| compound | space group | system | theory | result |
|---|---|---|---|---|
| Pd4GeSi3 | R3 | - | LAK | density of states within about 0.2 eV of the Fermi level 0.284 states/eV per atom |
| ordered Hf0.25Ti0.75O2 | C2/m, monoclinic | +0.8% [001] uniaxial strain | GFN1-xTB (tight binding) | hole mass (harmonic mean over directions) 0.816 m_e; energy relative to the unstrained cell 0.240 meV/atom; uniaxial stress, positive in tension 1.006 GPa |
| AlGa2In3P6 | P31m, trigonal | - | r2SCAN+D3(BJ) | hole mass (harmonic mean over directions) 0.291 m_e |
| InLaRh2Sn | I4mm, tetragonal | - | MACE-MPA-0 (machine-learned potential) | volume 22.9 Å³ per atom |